{"compound": "K2SnHfSe4", "space_group": "P-1, triclinic", "method": "PET-OMat-S (machine-learned potential)", "volume [Å³/atom]": 28.4}